Calculated properties

When an In atom (bonded to 5 O; 3.38 Å from the defect) at an O vacancy (charge 0; the missing O was bonded to 1 In and 2 Ga; nearest metals Ga at 1.5 Å, In at 1.7 Å, Ga at 2.5 Å, Zn at 3.3 Å and In at 3.4 Å) in amorphous InGaZnO4 of low density (5.53 g/cm³) is calculated with HSE06 on r²SCAN geometries (remark: such values missed their lab check, which had only other elements; a learned potential made the glass), the ¹¹⁵In nuclear quadrupole coupling constant (C_Q) is 322 MHz.
When an In atom (bonded to 6 O at 2.08 to 2.31 Å) in amorphous In-Ga-Zn oxide (In:Ga:Zn = 2:1:2) (defect-free, quenched sample 3) is calculated with DFT-r2SCAN (remark: such values missed their lab check, which had only other elements; a learned potential made the glass), the ¹¹⁵In nuclear quadrupole coupling constant (C_Q) is 120 MHz and the asymmetry η_Q of the quadrupole coupling tensor is 0.19.
When an In atom (bonded to 5 O; 3.85 Å from the defect) at interstitial H (charge -1; as H on metal; nearest metals In at 1.9 Å, In at 2.1 Å, In at 3.0 Å, Zn at 3.3 Å and Ga at 3.6 Å) in amorphous mixed oxide of indium, gallium and zinc in the atomic proportions 4:2:3 is calculated with LAK on r²SCAN geometries (remark: such values missed their lab check, which had only other elements; a learned potential made the glass; usually not the lowest form at this charge; the sign means little, as η is near 1), the ¹¹⁵In nuclear quadrupole coupling constant (C_Q) is 83 MHz.
We ran DFT-r2SCAN on an In atom (bonded to 6 O at 2.05 to 2.28 Å) in amorphous mixed oxide of indium, gallium and zinc in the atomic proportions 10:1:1 (defect-free quenched configuration #3) (remark: such values missed their lab check, which had only other elements; a learned potential made the glass) and found that its ¹¹⁵In nuclear quadrupole coupling constant (C_Q) is -245 MHz and its asymmetry η_Q of the quadrupole coupling tensor is 0.16.